1. CdGa4Se7 (C2/c): r²SCAN (remark: doubtful) hole eff. mass (directional harmonic avg.) 0.444 m_e